{"formula": "Se1 Te1", "sg": "P212121", "case": "(010)-oriented surface, 16.4 Å film", "xc": "PBEsol+D3(BJ)", "remark": "doubtful", "density of states within about 0.2 eV of the Fermi level [states/eV per atom]": 0.326}
{"formula": "YZn2Sn2", "sg": "Cmcm", "case": "(001) surface, 8.6 Å film", "xc": "LDA", "density of states within about 0.2 eV of the Fermi level [states/eV per atom]": 0.589}
{"formula": "U2N2Te", "sg": "I4/mmm", "case": "(101) surface, 11.0 Å film", "xc": "PBEsol", "density of states within about 0.2 eV of the Fermi level [states/eV per atom]": 1.681, "spin polarisation near the Fermi level [%]": 99.11, "largest spin moment on one atom [μB]": 1.518}
{"formula": "Ca3 Ga3 Pt1 Sn2", "sg": "P-62m", "case": "(10-10)-oriented surface, 18.7 Å film", "xc": "r2SCAN+SOC", "density of states within about 0.2 eV of the Fermi level [states/eV per atom]": 0.439}
{"formula": "V2CrS6", "sg": "C2/m", "xc": "rVV10", "density of states within about 0.2 eV of the Fermi level [states/eV per atom]": 0.522, "spin polarisation near the Fermi level [%]": -39.86, "largest spin moment on one atom [μB]": 2.016}
{"formula": "Cr1 Mo4 V8", "sg": "C2/m", "case": "(001)-oriented surface, 9.1 Å film", "xc": "HSE06", "density of states within about 0.2 eV of the Fermi level [states/eV per atom]": 0.641}
{"formula": "Ba1 Ir4 Si4", "sg": "I4/m", "case": "(001)-oriented surface, 4.1 Å film", "xc": "PBEsol", "remark": "doubtful", "density of states within about 0.2 eV of the Fermi level [states/eV per atom]": 0.665}
{"formula": "Ga1 Ni2 Y2", "sg": "Immm", "case": "(100)-oriented surface, 6.2 Å film", "xc": "HSE06", "density of states within about 0.2 eV of the Fermi level [states/eV per atom]": 0.652}
{"formula": "Heusler YCu2In", "xc": "r²SCAN", "density of states within about 0.2 eV of the Fermi level [states/eV per atom]": 0.330, "mean Fermi velocity [10⁵ m/s]": 7.202}
{"formula": "B4 Mn2 Ta1", "sg": "Immm", "xc": "LDA", "density of states within about 0.2 eV of the Fermi level [states/eV per atom]": 0.390, "spin polarisation near the Fermi level [%]": -9.69, "largest spin moment on one atom [μB]": 1.756}
{"formula": "VMo2", "sg": "Cmcm", "case": "(010) surface, 19.5 Å film", "xc": "r²SCAN", "remark": "doubtful: the k-mesh, or the interpolation on it, may be too coarse", "density of states within about 0.2 eV of the Fermi level [states/eV per atom]": 0.626}
{"formula": "BaLaAu2Sn2", "sg": "P-3m1", "case": "(11-20) surface, 9.6 Å film", "xc": "HSE06", "density of states within about 0.2 eV of the Fermi level [states/eV per atom]": 0.266}
{"formula": "LaPdCuSn2", "sg": "P4/nmm", "case": "(100) surface, 4.5 Å film", "xc": "r2SCAN+rVV10", "density of states within about 0.2 eV of the Fermi level [states/eV per atom]": 0.695}
{"formula": "Mn1 Nb2 S6", "sg": "C2/m", "case": "isolated sheet, 2 layers", "xc": "LDA", "remark": "not the ground state", "density of states within about 0.2 eV of the Fermi level [states/eV per atom]": 0.346, "spin polarisation near the Fermi level [%]": -52.25, "largest spin moment on one atom [μB]": 3.018}
{"formula": "Co2Pt2NiAl", "case": "(010) film, about 7 Å thick (on the ordered crystal's own axes)", "xc": "HISS", "density of states within about 0.2 eV of the Fermi level [states/eV per atom]": 0.282, "spin polarisation near the Fermi level [%]": -22.17, "largest spin moment on one atom [μB]": 2.013}
{"formula": "Ga1 La1 Pd2", "sg": "R-3m", "xc": "PBEsol", "density of states within about 0.2 eV of the Fermi level [states/eV per atom]": 0.512, "mean Fermi velocity [10⁵ m/s]": 5.333, "shear modulus (Hill average) [GPa]": 31.65, "Young's modulus (Hill average) [GPa]": 85.43, "elastic constant C11 [GPa]": 159.6, "elastic constant C12 [GPa]": 79.66}
{"formula": "Se2 Sn1 Ta1", "sg": "P-6m2", "case": "(11-20)-oriented surface, 10.2 Å film", "xc": "r²SCAN", "remark": "doubtful", "density of states within about 0.2 eV of the Fermi level [states/eV per atom]": 0.404}
{"formula": "SrCa2Ir", "sg": "Cmcm", "xc": "PBEsol", "density of states within about 0.2 eV of the Fermi level [states/eV per atom]": 0.549, "shear modulus (Hill average) [GPa]": 16.58, "Young's modulus (Hill average) [GPa]": 41.84, "Poisson's ratio (Hill average)": 0.262, "longitudinal speed of sound in a polycrystal [km/s]": 3.197, "transverse speed of sound in a polycrystal [km/s]": 1.816}
{"formula": "Au1 Cu1 Si2 Y1", "case": "(100)-cut slab, about 10 Å thick", "xc": "HISS", "density of states within about 0.2 eV of the Fermi level [states/eV per atom]": 0.261}
{"formula": "RhPt5", "sg": "P4/mmm", "case": "(110) surface, 7.8 Å film", "xc": "r²SCAN", "remark": "doubtful", "density of states within about 0.2 eV of the Fermi level [states/eV per atom]": 1.657}
{"formula": "Zr4ZnInC2", "sg": "P-6m2", "xc": "r²SCAN", "density of states within about 0.2 eV of the Fermi level [states/eV per atom]": 0.612}
{"formula": "D019 trinickel aluminide", "case": "(0001)-oriented surface, 8.1 Å film", "xc": "HSE06", "remark": "doubtful: the cells may be in different spin or electronic states, so their differences needn't come from the stated change", "density of states within about 0.2 eV of the Fermi level [states/eV per atom]": 0.263, "spin polarisation near the Fermi level [%]": 8.92, "largest spin moment on one atom [μB]": 0.869}
{"formula": "Au8 Ge1 In2", "sg": "Immm", "case": "(001)-oriented surface, 17.7 Å film", "xc": "TM", "density of states within about 0.2 eV of the Fermi level [states/eV per atom]": 0.338}
{"formula": "La2Fe2Al2C", "sg": "C2/m", "case": "(010) surface, 4.2 Å film", "xc": "BEEF-vdW", "density of states within about 0.2 eV of the Fermi level [states/eV per atom]": 0.796}
{"formula": "Cu2 Hg1 Se2 Si1 Te2", "sg": "Fmm2", "case": "(110)-oriented surface, 11.8 Å film", "xc": "r2SCAN+D3(BJ)", "density of states within about 0.2 eV of the Fermi level [states/eV per atom]": 0.603}
{"formula": "Ag1 Ti2", "sg": "I4/mmm", "case": "(100)-oriented surface, 4.4 Å film", "xc": "r2SCAN+D3(BJ)", "density of states within about 0.2 eV of the Fermi level [states/eV per atom]": 1.436}
{"formula": "Ag1 Al4 Co2 Ir1", "sg": "R-3m", "case": "(11-20)-oriented surface, 6.3 Å film", "xc": "HSE06", "remark": "doubtful", "density of states within about 0.2 eV of the Fermi level [states/eV per atom]": 0.342}
{"formula": "Hf2 Sb1", "sg": "I4/mmm", "xc": "HLE17", "density of states within about 0.2 eV of the Fermi level [states/eV per atom]": 0.876, "mean Fermi velocity [10⁵ m/s]": 3.042}
{"formula": "Al2 C2 Cr1 Nb3", "sg": "P3m1", "case": "(11-20)-oriented surface, 7.6 Å film", "xc": "LDA", "density of states within about 0.2 eV of the Fermi level [states/eV per atom]": 0.703, "spin polarisation near the Fermi level [%]": 2.76, "largest spin moment on one atom [μB]": 1.717}
{"formula": "NaCl-type yttrium monosulfide", "xc": "LDA", "density of states within about 0.2 eV of the Fermi level [states/eV per atom]": 0.425, "mean Fermi velocity [10⁵ m/s]": 9.235}
{"formula": "TiNb4Mo5", "sg": "P4/mmm", "case": "(110) surface, 9.0 Å film", "xc": "r2SCAN+SOC", "density of states within about 0.2 eV of the Fermi level [states/eV per atom]": 0.940}
{"formula": "Ni3 Pt1", "sg": "R-3m", "case": "(11-20)-oriented surface, 5.2 Å film", "xc": "r²SCAN", "remark": "doubtful: the cell isn't fully relaxed", "density of states within about 0.2 eV of the Fermi level [states/eV per atom]": 0.916, "spin polarisation near the Fermi level [%]": -62.75, "largest spin moment on one atom [μB]": 1.061}